Relaxed structures from a DFT study of La on Hf's site in a stack of monoclinic HfO2(001) between TiN(111) electrodes

They can include metastable forms and reference structures, such as a clean host or a free molecule. Learned potentials proposed many of the starting structures, and made any amorphous part.

A periodic cell (Hf71LaN60O144Ti80, net moment 0.4 μB), relaxed in r2SCAN:
356
Lattice="15.3412 0 0 0 10.3626 0 -0.6477 1.15 25.4566" pbc="T T T"
Ti 14.093 2.772 0.01
Ti 6.413 5.366 0.022
Ti 4.838 7.966 0.039
Ti 0.268 0.212 0.108
Ti 6.431 0.165 0.104
Ti 1.721 2.716 0.132
Ti 4.862 2.702 0.082
Ti 7.935 2.773 0.109
Ti 9.399 5.328 0.129
Ti 0.229 5.403 0.116
Ti 7.879 7.945 0.086
Ti 9.392 0.085 0.153
Ti 1.728 7.934 0.152
N 11.016 1.014 1.148
N 12.533 3.646 1.138
N 1.818 6.178 1.138
N 4.839 6.189 1.147
N 11.008 6.196 1.121
N 14.022 6.236 1.15
N 12.515 8.822 1.121
N 1.835 0.999 1.164
N 4.84 1.006 1.179
N 7.921 1.028 1.245
N 14.06 1.048 1.153
N 0.243 3.617 1.174
N 3.324 3.594 1.156
N 6.383 3.625 1.158
N 9.475 3.593 1.186
N 7.914 6.202 1.192
N 9.457 8.743 1.198
N 0.213 8.801 1.168
N 3.312 8.77 1.188
N 6.39 8.769 1.195
Ti 12.542 1.878 2.303
Ti 4.847 4.458 2.32
Ti 11.017 4.477 2.329
Ti 14.038 4.477 2.324
Ti 3.316 7.025 2.335
Ti 12.523 7.049 2.286
Ti 14.037 9.654 2.318
Ti 3.318 1.842 2.357
Ti 0.258 1.878 2.403
Ti 6.408 1.89 2.395
Ti 9.441 1.902 2.388
Ti 1.81 4.483 2.352
Ti 7.904 4.476 2.383
Ti 6.397 7.037 2.378
Ti 0.235 7.073 2.384
Ti 9.456 7.075 2.363
Ti 4.854 9.644 2.361
Ti 7.926 9.638 2.409
Ti 1.8 9.653 2.362
Ti 11.007 9.657 2.356
N 12.52 0.17 3.576
N 1.785 2.727 3.614
N 4.849 2.736 3.599
N 7.931 2.752 3.631
N 11.005 2.757 3.596
N 14.047 2.754 3.581
N 0.247 5.326 3.596
N 3.316 5.324 3.596
N 6.384 5.328 3.603
N 9.469 5.332 3.614
N 12.522 5.354 3.573
N 1.782 7.905 3.612
N 4.853 7.909 3.598
N 7.929 7.913 3.626
N 10.999 7.931 3.597
N 14.039 7.937 3.576
N 0.245 10.503 3.6
N 3.313 10.502 3.607
N 6.387 10.51 3.614
N 9.475 10.514 3.622
Ti 4.846 0.988 4.837
Ti 7.921 1.028 4.844
Ti 14.059 1.03 4.822
Ti 0.255 3.622 4.819
Ti 3.306 3.582 4.822
Ti 6.394 3.6 4.838
Ti 12.522 3.606 4.835
Ti 4.839 6.165 4.822
Ti 7.926 6.214 4.846
Ti 14.065 6.214 4.817
Ti 0.255 8.801 4.816
Ti 3.305 8.761 4.835
Ti 6.393 8.779 4.847
Ti 12.525 8.786 4.834
Ti 1.771 0.988 4.865
Ti 10.997 1.044 4.862
Ti 9.455 3.611 4.876
Ti 1.767 6.171 4.856
Ti 10.993 6.224 4.857
Ti 9.454 8.79 4.882
N 0.251 1.843 6.035
N 3.322 1.847 6.038
N 6.39 1.853 6.026
N 9.479 1.884 6.032
N 1.794 4.427 6.039
N 4.839 4.485 6.008
N 11.002 4.487 6.044
N 14.069 4.468 6.011
N 0.251 7.025 6.034
N 3.322 7.028 6.036
N 6.385 7.032 6.025
N 9.482 7.064 6.034
N 12.493 7.107 6.049
N 1.794 9.607 6.043
N 14.069 9.647 6.011
N 4.835 9.663 6.011
N 11.002 9.668 6.044
N 12.491 1.928 6.052
N 7.908 4.46 6.06
N 7.909 9.639 6.064
Ti 1.776 2.703 7.15
Ti 14.077 2.706 7.106
Ti 4.893 2.77 7.072
Ti 6.395 5.286 7.14
Ti 9.446 5.368 7.138
Ti 12.607 5.362 7.081
Ti 4.895 7.948 7.077
Ti 14.076 7.888 7.107
Ti 6.394 10.467 7.137
Ti 12.606 10.543 7.084
Ti 9.445 10.55 7.139
Ti 7.92 2.684 7.205
Ti 0.246 5.241 7.165
Ti 3.339 5.294 7.186
Ti 1.773 7.882 7.151
Ti 7.921 7.859 7.206
Ti 0.242 10.421 7.168
Ti 3.339 10.473 7.19
Ti 11 2.832 7.274
Ti 11 8.012 7.276
O 13.951 1.056 8.445
O 3.344 3.425 8.386
O 13.95 6.241 8.44
O 3.346 8.604 8.395
O 6.263 3.527 8.467
O 6.27 8.709 8.466
O 7.925 0.881 8.553
O 0.423 3.517 8.556
O 7.923 6.066 8.554
O 0.421 8.705 8.559
O 11.211 2.87 9.29
O 11.211 8.049 9.29
Hf 4.253 1.768 9.64
Hf 4.244 6.944 9.647
Hf 9.534 1.862 9.689
Hf 9.53 7.045 9.694
Hf 2.167 4.507 9.816
Hf 2.164 9.687 9.82
Hf 15.013 2.061 9.884
Hf 7.298 4.507 9.948
Hf 12.25 4.465 9.888
Hf 15.013 7.24 9.881
Hf 12.253 9.643 9.887
Hf 7.296 9.686 9.951
O 5.614 0.487 10.313
O 5.614 5.672 10.31
O 10.664 5.556 10.424
O 10.67 10.739 10.423
O 0.573 5.564 10.454
O 0.583 10.758 10.472
O 13.786 3.398 10.838
O 13.789 8.581 10.836
O 8.755 3.327 10.943
O 8.752 8.508 10.945
O 3.548 3.308 10.954
O 3.551 8.49 10.978
O 3.172 0.706 11.155
O 8.309 0.755 11.231
O 13.52 0.827 11.214
O 3.169 5.886 11.172
O 8.304 5.936 11.241
O 13.512 6.008 11.202
O 0.997 3.182 11.372
O 1.002 8.37 11.362
O 6.319 3.531 11.58
O 6.317 8.715 11.592
O 11.489 3.638 11.849
O 11.484 8.813 11.842
Hf 4.74 4.771 12.129
Hf 14.932 4.768 12.145
Hf 4.734 9.957 12.132
Hf 9.856 4.801 12.231
Hf 9.858 9.982 12.225
Hf 14.936 9.955 12.152
Hf 2.453 2.201 12.548
Hf 7.596 2.229 12.567
Hf 12.695 2.217 12.576
Hf 2.445 7.392 12.556
Hf 7.578 7.404 12.581
Hf 12.685 7.392 12.566
O 5.994 0.983 12.935
O 5.983 6.16 12.947
O 0.912 0.87 13.031
O 11.074 1.051 12.97
O 0.895 6.078 12.986
O 11.058 6.238 12.972
O 4.029 3.317 13.476
O 14.278 3.271 13.497
O 4.04 8.505 13.527
O 14.255 8.463 13.485
O 9.169 3.299 13.566
O 9.162 8.478 13.57
O 3.594 0.691 13.736
O 13.849 0.627 13.83
O 8.721 0.665 13.814
O 8.704 5.847 13.834
O 13.829 5.802 13.809
O 3.597 5.887 13.766
O 1.603 3.067 14.231
O 1.579 8.273 14.217
O 6.78 3.008 14.321
O 6.764 8.183 14.346
O 11.969 2.878 14.49
O 11.968 8.055 14.491
Hf 5.179 1.753 14.744
Hf 0.045 1.753 14.785
Hf 10.27 1.763 14.811
Hf 5.156 6.937 14.781
Hf 10.268 6.938 14.822
Hf 0.005 6.955 14.751
Hf 2.891 4.412 15.155
Hf 8.025 4.368 15.217
Hf 13.148 4.35 15.223
Hf 2.925 9.547 15.176
Hf 8.057 9.543 15.204
Hf 13.14 9.537 15.22
O 11.449 5.455 15.542
O 11.46 10.641 15.538
O 6.407 5.576 15.591
O 1.291 5.7 15.58
O 6.499 10.776 15.576
O 1.382 10.872 15.692
O 4.521 3.321 16.013
O 14.699 3.245 16.146
O 4.462 8.377 16.14
O 14.698 8.42 16.147
O 9.597 3.251 16.18
O 9.622 8.422 16.199
O 4.175 10.912 16.259
O 4.016 5.881 16.428
O 9.128 5.894 16.445
O 14.215 5.918 16.434
O 9.151 11.076 16.423
O 14.268 11.079 16.438
O 2.008 3.74 16.869
O 2.089 8.755 16.948
O 7.214 3.583 17.003
O 7.246 8.735 16.996
O 12.411 3.7 17.136
O 12.417 8.886 17.137
Hf 0.443 4.846 17.398
Hf 5.559 4.76 17.415
Hf 10.697 4.779 17.422
Hf 0.428 9.928 17.425
Hf 5.635 9.914 17.397
Hf 10.69 9.961 17.418
La 3.255 2.095 17.755
Hf 8.462 2.19 17.817
Hf 3.326 7.365 17.815
Hf 13.603 2.195 17.86
Hf 8.473 7.353 17.854
Hf 13.569 7.377 17.866
O 11.86 1.116 18.119
O 11.851 6.307 18.136
O 6.853 0.972 18.22
O 6.828 6.142 18.243
O 1.669 6.218 18.235
O 1.568 11.136 18.452
O 4.909 8.417 18.749
O -0.197 3.327 18.791
O 10.025 3.295 18.786
O -0.222 8.498 18.821
O 10.018 8.48 18.82
O 4.994 3.364 18.882
O 9.54 10.987 19.019
O 9.552 5.822 19.055
O 4.418 5.852 19.074
O 14.659 5.862 19.086
O 4.592 10.893 19.108
O 14.549 11.027 19.112
O 7.673 2.93 19.629
O 2.518 8.156 19.648
O 7.637 8.132 19.654
O 12.856 2.83 19.78
O 2.43 3.008 19.795
O 12.834 8.023 19.801
Hf 6.031 1.75 20.041
Hf 11.142 1.719 20.001
Hf 6.013 6.91 20.029
Hf 11.127 6.916 20.044
Hf 0.852 1.747 20.145
Hf 0.879 6.969 20.09
Hf 8.899 4.337 20.442
Hf 3.729 9.547 20.449
Hf 8.885 9.563 20.447
Hf 3.725 4.359 20.457
Hf 14.017 4.373 20.463
Hf 13.997 9.554 20.499
O 12.308 5.455 20.705
O 12.292 10.606 20.754
O 2.124 5.61 20.882
O 2.173 10.789 20.937
O 7.279 5.554 20.955
O 7.269 10.739 20.983
O 10.541 3.286 21.342
O 5.286 3.197 21.435
O 5.309 8.406 21.381
O 10.464 8.453 21.425
O 0.164 3.234 21.487
O 0.183 8.408 21.503
O 9.933 11.061 21.571
O 4.921 5.828 21.737
O -0.277 5.866 21.726
O 9.939 5.873 21.672
O -0.271 11.036 21.733
O 4.899 11.041 21.706
O 8.094 3.449 22.184
O 2.954 3.694 22.324
O 8.006 8.67 22.295
O 2.98 8.843 22.307
O 13.247 3.846 22.412
Hf 6.43 4.57 22.619
O 13.265 9.069 22.555
Hf 6.348 9.831 22.646
Hf 1.278 4.775 22.729
Hf 11.509 4.776 22.695
Hf 11.44 9.938 22.716
Hf 1.324 9.941 22.772
Hf 14.031 2.048 22.884
Hf 4.112 7.304 22.95
Hf 14.063 7.255 22.926
Hf 4.014 2.123 22.97
Hf 9.665 2.29 22.954
Hf 9.421 7.444 22.956
O 12.096 1.478 23.137
O 12.147 6.622 23.193
O 2.221 1.277 23.408
O 2.476 6.284 23.379
O 5.643 3.109 24.11
O 5.702 8.308 24.109
O -0.154 3.051 24.24
O 7.316 5.608 24.183
O 4.464 10.816 24.311
O 7.224 10.775 24.252
O 10.104 10.926 24.255
O 8.705 2.956 24.559
Ti 11.914 1.305 25.272
Ti 11.904 6.496 25.291
Ti 2.666 1.196 25.391
Ti 10.365 3.896 25.438
Ti 2.644 6.419 25.368
Ti 10.326 9.106 25.431
Ti 13.419 9.13 25.415

A periodic cell (Hf71LaN60O144Ti80, net moment 0.9 μB), relaxed in HSE06:
356
Lattice="15.3412 0 0 0 10.3626 0 -0.6477 1.15 25.4566" pbc="T T T"
Ti 14.055 7.981 0.022
Ti 6.42 0.172 0.142
Ti 4.842 2.702 0.13
Ti 7.927 2.757 0.141
Ti 14.072 2.776 0.069
Ti 0.209 5.412 0.134
Ti 6.413 5.375 0.067
Ti 4.804 7.985 0.065
Ti 7.844 7.958 0.126
Ti 9.383 0.104 0.188
Ti 0.249 0.221 0.156
Ti 1.696 2.717 0.157
Ti 9.379 5.334 0.161
Ti 1.718 7.939 0.191
N 10.995 6.195 1.136
N 1.827 1.011 1.192
N 4.818 1.016 1.213
N 11.005 1.021 1.163
N 14.047 1.049 1.19
N 0.235 3.618 1.206
N 3.305 3.59 1.173
N 6.375 3.632 1.18
N 9.47 3.598 1.203
N 12.519 3.656 1.173
N 1.8 6.188 1.172
N 4.827 6.192 1.171
N 7.902 6.209 1.213
N 14.005 6.24 1.19
N 0.198 8.799 1.204
N 3.293 8.781 1.212
N 6.372 8.768 1.224
N 9.44 8.754 1.213
N 12.504 8.829 1.155
N 7.905 1.02 1.268
Ti 12.53 1.881 2.303
Ti 1.815 4.487 2.334
Ti 4.81 4.453 2.324
Ti 11.013 4.478 2.341
Ti 14.027 4.484 2.344
Ti 3.305 7.039 2.34
Ti 9.434 7.072 2.346
Ti 12.493 7.052 2.281
Ti 4.834 9.645 2.348
Ti 14.023 9.662 2.343
Ti 3.286 1.841 2.372
Ti 0.251 1.876 2.426
Ti 6.419 1.894 2.406
Ti 9.415 1.909 2.369
Ti 7.878 4.494 2.397
Ti 6.393 7.033 2.38
Ti 0.215 7.077 2.415
Ti 1.785 9.653 2.356
Ti 7.912 9.659 2.43
Ti 11.001 9.658 2.361
N 12.503 0.176 3.583
N 1.772 2.735 3.624
N 4.833 2.739 3.601
N 7.917 2.759 3.636
N 10.996 2.763 3.596
N 14.028 2.764 3.59
N 0.235 5.328 3.593
N 3.3 5.327 3.601
N 6.368 5.336 3.606
N 9.453 5.339 3.616
N 12.505 5.36 3.576
N 1.767 7.912 3.621
N 4.834 7.908 3.602
N 7.916 7.918 3.627
N 10.989 7.934 3.593
N 14.022 7.944 3.584
N 0.229 10.507 3.608
N 3.297 10.507 3.616
N 6.369 10.519 3.62
N 9.463 10.522 3.625
Ti 4.861 0.964 4.834
Ti 14.022 1.056 4.846
Ti 3.283 3.581 4.84
Ti 6.353 3.613 4.848
Ti 12.529 3.595 4.845
Ti 0.259 3.658 4.805
Ti 1.743 6.136 4.849
Ti 4.848 6.14 4.813
Ti 14.028 6.236 4.835
Ti 0.262 8.838 4.816
Ti 3.279 8.761 4.846
Ti 6.353 8.792 4.848
Ti 12.537 8.775 4.84
Ti 1.74 0.953 4.868
Ti 7.922 1.062 4.853
Ti 10.98 1.054 4.852
Ti 9.43 3.604 4.868
Ti 10.98 6.232 4.851
Ti 7.931 6.252 4.859
Ti 9.433 8.78 4.879
N 0.243 1.844 6.028
N 3.311 1.849 6.033
N 6.372 1.857 6.011
N 9.488 1.894 6.002
N 12.453 1.935 6.041
N 1.791 4.435 6.021
N 4.801 4.489 5.987
N 7.885 4.464 6.042
N 10.99 4.498 6.019
N 14.061 4.473 5.991
N 0.244 7.025 6.025
N 3.313 7.033 6.03
N 6.367 7.034 6.009
N 9.496 7.073 6.007
N 12.457 7.113 6.037
N 1.794 9.614 6.028
N 7.888 9.642 6.045
N 4.796 9.665 5.991
N 10.99 9.678 6.019
N 14.06 9.652 5.994
Ti 1.74 2.739 7.116
Ti 14.055 2.703 7.089
Ti 4.909 2.798 7.057
Ti 0.244 5.203 7.139
Ti 3.326 5.298 7.147
Ti 6.365 5.263 7.113
Ti 9.424 5.393 7.099
Ti 12.62 5.38 7.063
Ti 1.74 7.915 7.118
Ti 14.051 7.882 7.087
Ti 4.915 7.973 7.058
Ti 0.241 10.38 7.144
Ti 6.365 10.445 7.11
Ti 9.423 10.577 7.099
Ti 12.616 10.561 7.067
Ti 7.923 2.656 7.166
Ti 10.986 2.845 7.234
Ti 7.924 7.834 7.165
Ti 10.986 8.026 7.234
Ti 3.326 10.478 7.151
O 13.945 1.072 8.417
O 3.321 3.399 8.366
O 6.261 3.529 8.443
O 13.947 6.256 8.412
O 3.325 8.577 8.374
O 6.266 8.711 8.44
O 7.92 0.88 8.534
O 0.408 3.518 8.541
O 7.915 6.064 8.533
O 0.404 8.704 8.543
O 11.207 2.872 9.241
O 11.204 8.051 9.24
Hf 4.263 1.752 9.619
Hf 4.253 6.929 9.625
Hf 9.551 1.843 9.658
Hf 9.546 7.025 9.661
Hf 2.185 4.498 9.803
Hf 2.182 9.679 9.806
Hf 15.022 2.047 9.864
Hf 12.247 4.441 9.873
Hf 7.307 4.501 9.918
Hf 15.022 7.226 9.862
Hf 12.248 9.617 9.871
Hf 7.307 9.679 9.92
O 5.626 0.482 10.301
O 5.626 5.666 10.299
O 0.597 5.563 10.447
O 10.705 5.579 10.439
O 10.711 10.761 10.437
O 0.607 10.757 10.463
O 13.798 3.397 10.82
O 13.801 8.579 10.819
O 3.561 3.292 10.938
O 8.76 3.313 10.913
O 8.757 8.494 10.915
O 3.563 8.475 10.961
O 3.193 0.693 11.145
O 8.333 0.739 11.211
O 13.554 0.828 11.204
O 3.189 5.873 11.162
O 8.327 5.921 11.219
O 13.546 6.008 11.192
O 1.018 8.366 11.343
O 1.012 3.178 11.351
O 6.335 3.527 11.559
O 6.334 8.711 11.57
O 11.485 3.601 11.804
O 11.48 8.776 11.798
Hf 4.76 4.758 12.117
Hf 14.951 4.759 12.132
Hf 4.755 9.945 12.119
Hf 14.955 9.946 12.138
Hf 9.873 4.789 12.213
Hf 9.875 9.97 12.208
Hf 2.464 2.187 12.539
Hf 7.606 2.217 12.549
Hf 2.457 7.378 12.546
Hf 12.705 2.204 12.567
Hf 7.589 7.393 12.563
Hf 12.695 7.379 12.559
O 6.007 0.974 12.93
O 5.997 6.152 12.941
O 0.926 0.865 13.025
O 11.102 1.016 12.983
O 0.91 6.071 12.983
O 11.086 6.203 12.986
O 4.035 3.31 13.465
O 9.172 3.289 13.547
O 14.283 3.264 13.484
O 4.046 8.499 13.515
O 14.262 8.455 13.472
O 9.165 8.469 13.551
O 3.614 0.684 13.73
O 8.741 0.657 13.802
O 8.724 5.839 13.821
O 13.85 5.797 13.805
O 3.616 5.881 13.762
O 13.869 10.985 13.826
O 1.616 3.061 14.217
O 1.596 8.264 14.206
O 6.791 3.003 14.303
O 6.775 8.178 14.326
O 11.964 2.897 14.455
O 11.964 8.075 14.457
Hf 5.192 1.751 14.739
Hf 0.023 6.952 14.746
Hf 0.06 1.751 14.779
Hf 10.283 1.759 14.801
Hf 5.17 6.935 14.773
Hf 10.281 6.935 14.811
Hf 13.155 4.348 15.221
Hf 2.899 4.408 15.154
Hf 8.031 4.363 15.21
Hf 2.938 9.544 15.173
Hf 8.063 9.539 15.197
Hf 13.15 9.536 15.217
O 11.473 5.475 15.559
O 6.419 5.574 15.594
O 1.305 5.694 15.583
O 11.485 10.662 15.555
O 6.507 10.772 15.579
O 1.391 10.861 15.685
O 4.526 3.314 16.012
O 14.704 3.24 16.14
O 4.47 8.373 16.135
O 14.704 8.418 16.14
O 9.598 3.249 16.169
O 9.622 8.422 16.186
O 4.184 10.912 16.263
O 4.034 5.876 16.431
O 9.145 5.891 16.441
O 14.238 5.912 16.437
O 9.166 11.073 16.419
O 14.288 11.073 16.441
O 2.018 3.726 16.861
O 2.105 8.753 16.944
O 7.221 3.576 16.992
O 7.252 8.731 16.986
O 12.406 3.674 17.106
O 12.412 8.859 17.109
Hf 0.463 4.843 17.4
Hf 5.575 4.756 17.415
Hf 10.709 4.776 17.417
Hf 0.453 9.929 17.425
Hf 5.646 9.911 17.399
Hf 10.704 9.96 17.412
La 3.274 2.098 17.765
Hf 8.467 2.186 17.82
Hf 3.339 7.361 17.822
Hf 13.613 2.194 17.865
Hf 8.479 7.35 17.853
Hf 13.581 7.377 17.868
O 11.884 1.093 18.141
O 6.86 0.969 18.232
O 1.687 6.214 18.246
O 11.88 6.278 18.16
O 6.84 6.137 18.253
O 1.578 11.153 18.45
O -0.194 3.333 18.793
O 10.023 3.296 18.783
O 4.918 8.418 18.753
O -0.214 8.502 18.818
O 10.018 8.48 18.812
O 5 3.364 18.891
O 9.56 10.99 19.022
O 9.569 5.823 19.057
O 4.436 5.852 19.085
O 14.68 5.87 19.097
O 4.604 10.897 19.128
O 14.568 11.042 19.129
O 7.681 2.931 19.63
O 2.531 8.161 19.648
O 7.647 8.132 19.651
O 12.846 2.868 19.75
O 2.441 3.012 19.793
O 12.831 8.054 19.773
Hf 11.153 1.729 20.005
Hf 6.027 6.912 20.036
Hf 11.145 6.918 20.045
Hf 6.044 1.751 20.053
Hf 0.89 6.979 20.096
Hf 0.863 1.754 20.156
Hf 8.905 9.561 20.447
Hf 8.907 4.343 20.451
Hf 3.732 4.36 20.47
Hf 14.024 4.378 20.474
Hf 3.734 9.552 20.467
Hf 14.001 9.564 20.509
O 12.342 5.498 20.752
O 12.321 10.655 20.789
O 2.134 5.618 20.899
O 7.283 5.551 20.972
O 7.284 10.732 20.989
O 2.174 10.783 20.951
O 10.539 3.289 21.352
O 5.317 8.401 21.398
O 10.482 8.46 21.418
O 0.167 3.241 21.496
O 5.287 3.193 21.454
O 0.181 8.414 21.503
O 9.946 11.063 21.583
O 9.955 5.878 21.676
O 4.919 11.034 21.746
O 4.933 5.828 21.763
O -0.267 5.874 21.753
O -0.263 11.042 21.761
O 8.096 3.448 22.187
O 2.953 3.685 22.322
O 8.039 8.656 22.291
O 2.984 8.837 22.312
O 13.237 3.816 22.387
O 13.252 9.046 22.514
Hf 6.438 4.561 22.63
Hf 6.387 9.813 22.643
Hf 1.296 4.788 22.732
Hf 11.524 4.776 22.72
Hf 11.448 9.946 22.736
Hf 1.331 9.937 22.793
Hf 14.025 2.045 22.922
Hf 4.011 2.125 23.005
Hf 9.667 2.297 22.974
Hf 4.119 7.312 22.977
Hf 14.048 7.26 22.957
Hf 9.471 7.452 22.975
O 12.091 1.473 23.185
O 12.119 6.634 23.229
O 2.225 1.267 23.427
O 2.489 6.284 23.404
O 5.625 3.122 24.14
O 5.691 8.325 24.134
O 7.263 5.587 24.231
O -0.178 3.047 24.282
O 7.195 10.761 24.281
O 10.085 10.946 24.283
O 4.433 10.847 24.383
O 8.689 2.958 24.573
Ti 11.908 1.303 25.306
Ti 11.906 6.493 25.324
Ti 2.636 1.199 25.416
Ti 10.37 3.9 25.449
Ti 2.631 6.429 25.383
Ti 10.321 9.123 25.444
